DFT results

interstitial C at the coincidence interface of Pnma NiSi(010) with Ta-terminated WC-type TaN(0001), one solute atom per 1.42 nm², matched at 5:19 surface cells, rotated by 7.4°, TaN strained by 3.5% and -3% by r2SCAN (remark: this method missed its lab check; an idealized interface, with no sites tried inside the TaN; the host has moments that may be an artifact; the conductor would break within itself first) -> Rice-Wang strengthening energy per solute atom (positive = strengthening, negative = embrittling), solute remaining on the TaN surface -1.14 eV, solute effect on work of separation, ΔW<sub>sep</sub> per unit area, solute on the TaN cleavage surface -0.13 J/m^2
monoclinic ZrO<sub>2</sub> (space group P2<sub>1</sub>/c, No. 14), Os replacing Zr (Os<sub>Zr</sub>), minimum-energy configuration at every charge state by HSE06 (remark: not checked against measurements) -> relaxation volume in charge state +1 with the Fermi level at the valence band maximum -1.6 Å3, relaxation volume (charge state +1, electron reservoir at the CBM) -2.2 Å3
ferroelectric orthorhombic (Pca2_1) HfO<sub>2</sub>(111) sandwiched between short-circuited N-terminated VN(111) electrodes, 6 cation layers, rock-salt VN strained to match the film, abrupt interfaces, single domain, polarization referenced to cubic fluorite by PBEsol with a finer k-mesh on r²SCAN+rVV10 geometries (remark: the same calculation in HSE06 missed its lab check; the electrode is strained by up to 7.3%; an electrode reconstructed; sensitive to the k-mesh; sensitive to spin) -> φ<sub>Bn</sub> at the interface where P points from the electrode into the film 1.42 eV, electron Schottky barrier height with polarization pointing toward the interface 1.60 eV, Schottky barrier for holes Φ<sub>Bp</sub> (P away from the contact) 2.96 eV, p-type SBH (polarization into the interface) 2.78 eV
fully H-covered Si(111) (one terminal H per top Si), C atom (in C2H5; bonded to 2 H and C, and to Si of the surface) of reacted C2H4 (turned into C2H5 (with H from the slab, on Si)), at a coverage of 0.87/nm² by HSE06 ΔSCF on r²SCAN+rVV10 geometries (remark: not checked against measurements; other products may be lower) -> C 1s core-level shift with respect to C bound to 2 H and another C in gaseous C<sub>2</sub>H<sub>4</sub> -2.05 eV
gas-phase reaction AlH(N(CH3)2)2 → AlH2(N(CH3)2) + CH3NCH2 by ωB97M(2)//PBE0-D3(BJ) (remark: the same calculation in ωB97M-V missed its lab check) -> ΔH_298K of reaction 167.5 kJ mol⁻¹
monoclinic HfO<sub>2</sub> (-111) surface after fluorination (18.3 × 10¹⁴ F atoms/cm²) by PBEsol ΔSCF on r²SCAN+rVV10 geometries (remark: its lab check passed, but had no case like this; the surface is metastable, as it has a lower form; its calibration, in a metal, may not carry over) -> vacuum-referenced Hf 4f7/2 XPS binding energy of the interior component at a depth of roughly 5 Å (calibrated to a single measured peak) 23.30 eV
α-quartz SiO<sub>2</sub>, O-site vacancy paired with Sn replacing Si (V<sub>O</sub>–Sn<sub>Si</sub>), charge +1, spin 1/2, about C1 symmetry, nucleus: O with 1 Si at 1.60 Å and 1 Sn at 1.94 Å, 1.94 Å from the atom with the most spin by HSE06 (remark: this charge is never the stable one) -> p-orbital spin population in the atom's PAW sphere 0.061 electrons
t-HfO<sub>2</sub> (space group P42/nmc) with uncompensated vacancies on 4.69% of the O sublattice, no external stress, supercell composition Hf<sub>32</sub>O<sub>61</sub> by PBEsol (remark: the same calculation in r2SCAN+rVV10 missed its lab check; the cell is held, and may deform if free) -> mean static dielectric constant at fixed strain 77.4, smallest principal static relative permittivity, strain-clamped 19.1, median principal value of the static relative permittivity tensor, constant strain 101.5, largest principal static ε<sub>r</sub> at constant strain 111.7
Ni substituting for W at the Σ7 (321)[-111] symmetric tilt grain boundary in bcc W, one Ni atom per 0.38 nm² of boundary, pulled along its normal at 0 K with the lateral lattice held, 60-site bicrystal 5.5 Å across at its narrowest with boundaries 13 Å apart, strain counted from the clean bicrystal's length, tension positive by r2SCAN -> tensile stress at 0% strain 7.0 GPa, tensile stress at 3% strain 17.4 GPa, tensile stress at 6% strain 25.5 GPa, tensile stress at 9% strain 31.5 GPa, tensile stress at 9.75% strain 32.6 GPa
gas-phase electron-impact dissociative ionization e + SiFI3 → SiI3⁺ + F + 2e by ωB97M-V//ωB97X-D3(BJ) (remark: not checked against measurements) -> thermodynamic threshold (T = 0 K) 13.40 eV
the gas-phase dissociative electron attachment e⁻ + SiF3(OAc) → SiF2(OAc)⁻ + F by PBE0-D3(BJ)//ωB97X-D3(BJ) (remark: not checked against measurements) -> thermodynamic threshold (T = 0 K) 4.34 eV
amorphous multicomponent oxide with In, Ga and Zn cations in a mole ratio of 2:3:1, Ga atom (bonded to 4 O; 3.03 Å from the defect) at interstitial H (charge -1; as a hydroxyl; nearest metals Ga at 2.5 Å, In at 2.5 Å, Ga at 2.6 Å, Ga at 3.0 Å and Ga at 3.0 Å) by LAK on r²SCAN geometries (remark: such values missed their lab check; a learned potential made the glass; it may ionize in a larger cell; metals trap two of the electrons, and in HSE06 such forms are almost never as stable as charge +1) -> quadrupole interaction constant C_Q of the ⁷¹Ga nucleus -9.3 MHz
coherently strained Fe on Rh(111) by RPBE (remark: the same calculation in r2SCAN+rVV10 missed its lab check on wetting; a layer relaxed to another structure in this method) -> per-atom energy of added monolayer 2 with the unstrained bulk metal as zero 0.05 eV, per-atom energy of added monolayer 3 with the unstrained bulk metal as zero 0.15 eV
MgIn3 (space group Pm-3m) by PBEsol + Boltzmann transport with electron-phonon scattering (remark: the same calculation in r2SCAN missed its lab check on Hall coefficients for a constant mean free path; may not be converged; the functionals disagree on the Hall coefficient's sign) -> ordinary Hall coefficient for ω<sub>cτ</sub> ≪ 1 at 295 K (R<sub>H</sub> < 0 for electrons) 0.041 ×10⁻¹⁰ m³/C
the gas-phase dissociative ionization e⁻ + BCl(OH) → BCl⁺ + OH + 2 e⁻ by CCSD(T)//ωB97X-D3(BJ) (remark: not checked against measurements) -> thermodynamic threshold (T = 0 K) 14.47 eV
CO<sub>2</sub>/Ni(111) by rev-vdW-DF2 -> change in zero-point energy upon adsorption 0.01 eV, net atoms-in-molecules (AIM) charge of the adsorbate -0.04 e, adsorption-induced work function change at a coverage of one adsorbate per 0.85 nm² -0.07 eV, highest-frequency harmonic mode of the adsorbate 2326 cm^-1
amorphous In-Ga oxide (In:Ga = 2:1), O atom (neighbours Ga at 1.88 Å (which has 5 O), Ga at 2.04 Å (5 O), In at 2.15 Å (6 O); 2.49 Å from the defect) at an O vacancy (charge 0; the missing O was bonded to 1 In and 2 Ga; nearest metals Ga at 2.0 Å, In at 2.1 Å, Ga at 2.3 Å, In at 2.4 Å and In at 3.2 Å) by HSE06 ΔSCF on r²SCAN geometries (remark: not checked against measurements; a learned potential made the glass) -> O 1s core-level binding energy shift relative to the O average in the defect-free film 0.18 eV
AlN(10-10) with 1 ML NH<sub>2</sub> atop surface Al and 1 ML H atop surface N (one per site), band of the N-H stretch of NH bonded to Al and Mo (one mode per cell) at the reacting site after the step N-H* + MoO2Cl2 → N-MoO2Cl* + HCl, 0.9 nm² supercell by r²SCAN+rVV10 (remark: the product may have lower forms) -> mean length of the bonds involved in the stretch 1.024 Å, Cartesian interatomic force constant along the bond 38.9 eV/Å²
the reaction SiN* → N* + Si* on Si-terminated Mo3Si(110) by r²SCAN+rVV10//rev-vdW-DF2 (remark: not checked against measurements) -> energy of reaction with all species adsorbed separately 0.46 eV
SiBr<sub>2</sub>I<sub>2</sub> adsorbed on the Si-terminated TaSi<sub>2</sub>(10-12) surface by optB88-vdW//rev-vdW-DF2 (remark: the same calculation in rev-vdW-DF2 missed its lab check on binding energies) -> Gibbs adsorption energy within the harmonic approximation at 200 °C and 10 Pa 0.64 eV, Gibbs adsorption energy within the harmonic approximation at 300 °C and 10 Pa 0.91 eV, Gibbs adsorption energy within the harmonic approximation at 400 °C and 10 Pa 1.17 eV
wurtzite Al0.75Sc0.25N with La on 8.33% of the cation sites, (0001) film at -2% biaxial strain, one quasi-random Al32Sc12La4N48 cell, single domain by r²SCAN+rVV10 (remark: not checked against measurements) -> piezoelectric stress constant e33 1.90 C/m², piezoelectric stress constant e31 -0.71 C/m², piezoelectric stress constant e15 -0.60 C/m², effective e<sub>31</sub> of a clamped film -1.59 C/m²
gaseous XeF3⁺, singlet, cation of: xenon trifluoride by ωB97X-D3(BJ) -> Hirshfeld charge of the xenon atom 1.22 e, lowest net atomic charge on F from Hirshfeld population analysis -0.11 e, most positive stockholder (Hirshfeld) charge of any F atom 0.00 e
elementary step RuO<sub>2</sub>* + * → RuO* + O* on RuAl(100) with Al termination by harmonic transition-state theory on rev-vdW-DF2 (remark: this method missed its lab check on barriers; an earlier saddle may be higher; only an estimate, as no saddle converged) -> log10 of the forward rate coefficient in s⁻¹ at 200 °C 6.6, log10 of the forward rate coefficient in s⁻¹ at 300 °C 7.6, log10 of the forward rate coefficient in s⁻¹ at 400 °C 8.3, log10 of the reverse rate constant in s⁻¹ at 300 °C, per site at unit coverages 8.0, log10 of the reaction probability per incident gas molecule at 300 °C 0.0
bare amorphous InGaZnO4, Si atom (bonded to 2 H and 2 Cl) of intact adsorbed SiH2Cl2, coverage 0.86 per nm² by r²SCAN ΔSCF on r²SCAN+rVV10 geometries (remark: its lab check passed, but had no case like this; one small patch, and a learned potential made the glass; at best metastable, as a reacted form is lower) -> Si 2p3/2 core-level binding energy (CLBE, from the surface's pre-adsorption vacuum level, aligned to one measured peak) 108.95 eV
[Ga(C<sub>3</sub>H<sub>2</sub>O<sub>4</sub>)(OH)(H<sub>2</sub>O)<sub>3</sub>] in water, octahedral, singlet, ligand bound by 2 carboxyl O; ligand, in any protonation state: malonate by ωB97M-V/SMD//B3LYP-D4 with no outer waters -> intrinsic atomic orbital partial charge on gallium 1.31 e, intrinsic atomic orbital charge on the malonate ligand -1.35 e, IAO group charge averaged over the water ligands 0.20 e, IAO partial charge of the OH ligand -0.56 e, IAO partial charge of the most positively charged hydrogen atom 0.441 e
polar orthorhombic (Pca21) ZrO2 with Ge on 3.12% of the cation sites, stress-free, one quasi-random Zr31GeO64 cell, uniform polarization reversal with the polar and spacer layers swapping roles by LDA (remark: not checked against measurements) -> ferroelectric switching energy barrier 26.1 meV per formula unit, energy difference between the reversed and initial states at fixed dopant positions -0.1 meV per formula unit, c-axis spontaneous polarization, half the polarization change on switching 52.4 μC/cm²
isolated neutral Ni–Hf diatomic system, lowest-lying state found, unrestricted orbitals by scalar-relativistic CCSD(T) (remark: unlike r2SCAN's) -> twice the total spin projection (2S_z) at 1.6 Å 0.00, twice the total spin projection (2S_z) at 1.8 Å 0.00
the gas-phase dissociation ZrFCl2⁻ → ZrCl2⁻ + F by ωB97M-V//ωB97X-D3(BJ) (remark: not checked against measurements; a ground state's spin is unsure) -> energy of dissociation at 0 K 6.58 eV
migration of CH<sub>3</sub>CH(CH<sub>2</sub>)CH<sub>3</sub> from adsorbed Al(CH<sub>3</sub>CH(CH<sub>2</sub>)CH<sub>3</sub>)(acac) onto the Al/Ir-terminated IrAl(110) surface to leave adsorbed Al(acac), acac: acetylacetonate by rev-vdW-DF2 (remark: this method puts whole depositions too far uphill) -> energy of reaction with all species adsorbed separately 0.19 eV
Ir (space group Fm-3m, No. 225), under [221] uniaxial tensile stress by PBEsol -> σ<sub>true</sub> at 1% tensile strain 6.29 GPa, σ<sub>true</sub> at 2.5% tensile strain 14.6 GPa, σ<sub>true</sub> at 5% tensile strain 25.8 GPa
C (space group Fd-3m, No. 227), substitutional N impurity (N<sub>C</sub>), N<sub>defect</sub> = 1e20 cm^-3, charge state +1, free-carrier scattering omitted by HSE06 (partly with r²SCAN force constants) + T-matrix and Boltzmann transport (remark: the same calculation in r2SCAN missed its lab check on dopants that give free carriers) -> average inverse relaxation time for phonon-defect scattering at 4 THz (force-constant change ΔK only) 0.0034 ns⁻¹, average inverse relaxation time for phonon-defect scattering at 6 THz (force-constant change ΔK only) 0.019 ns⁻¹, average inverse relaxation time for phonon-defect scattering at 8 THz (force-constant change ΔK only) 0.064 ns⁻¹, average inverse relaxation time for phonon-defect scattering at 12 THz (force-constant change ΔK only) 0.37 ns⁻¹, average inverse relaxation time for phonon-defect scattering at 16 THz (force-constant change ΔK only) 1.8 ns⁻¹, average inverse relaxation time for phonon-defect scattering at 24 THz (force-constant change ΔK only) 8.7 ns⁻¹
amorphous Si3N4 with 4.3 NH2 and 4.3 NH per nm², carrying the product of Mo(CO)6 → Mo(CO)5* + CO, reaction Mo(CO)5* + H2 → Mo(CO)5(H2) (which leaves the surface), 1.16 nm² surface unit cell by optB88-vdW//r²SCAN+rVV10 (remark: not checked against measurements; its edge-sharing tetrahedra may be unusually reactive; one patch of a glass that a learned potential made; the slab has a lower form) -> activation barrier relative to the adsorbed state 1.03 eV, apparent activation energy relative to the separated reactants 0.90 eV, ΔE, separated reactants → adsorbed products 0.53 eV, reaction energy from the separated reactants to the separated products 1.29 eV, energy cost of desorbing the volatile by-product 0.76 eV